DFT results

PBE gives Mg2 O6 Si1 Ti1 (R3) (ε_[0001] = +3%, uniaxial) an avg. transverse strain ε_T of -0.432 %.
HSE06@PBE predicts that IF3 (iodine(III) fluoride) (Cmc21) has a theoretical lowest direct band-gap energy E_dir of 3.327 eV.